First-principles data

Ag interstitial near the amorphous Al2O3/amorphous InGaZn4O7 interface, 0.1 Å into the amorphous InGaZn4O7 from interface 1, bonded to 4 O at charge +3, bonded to 4 O + 1 Zn at charge +1, Fermi level at the VBM of amorphous InGaZn4O7, against fcc Ag by HSE06 hybrid DFT (remark: one site in one model; includes a wider rearrangement of the stack; the defect moves or rebonds away from this site; a hybrid's energy for a metal is a doubtful reference; not checked against measurements) → defect formation energy E_f for q = +1 -0.31 eV
N on O's site near the interface of amorphous Al2O3 on amorphous InGa3Zn2O8, 2.5 Å into the amorphous InGa3Zn2O8 from interface 1, at a site bonded to 2 Ga + 2 Zn, Fermi level at the VBM of amorphous InGa3Zn2O8, against N2 molecules and O2 molecules by HSE06 hybrid DFT (remark: one site in one model; includes a wider rearrangement of the stack; not converged with the cell's size; an unsure charge correction; not checked against measurements) → defect formation energy E_f for q = +5 -7.01 eV, defect formation energy E_f for q = +4 -4.20 eV, defect formation energy E_f for q = +3 -1.81 eV, defect formation energy E_f for q = +2 0.17 eV
interstitial H near the interface of SiO2 on relaxed Si0.75Ge0.25(001), 8.6 Å into the Si0.75Ge0.25 from interface 1, bonded to 2 Si at charge +1, bonded to 1 Si at charge -1, Fermi level at the VBM of Si0.75Ge0.25, against H2 molecules by HISS (remark: one site in one model; its depth differs with its charge; not checked against measurements) → defect formation energy E_f for q = -1 2.39 eV
CCO on the (111) surface of rhodium precovered with 3.0 CHC species per nm², 1.01 nm² of surface per periodic cell by RPBE//rev-vdW-DF2 (remark: the same calculation in rev-vdW-DF2 missed its lab check on clean surfaces) → ΔEf (vs. CH4(g), H2O(g), H2(g)) 3.67 eV, change in E_ads with respect to the pristine surface (positive = less strongly bound) 0.23 eV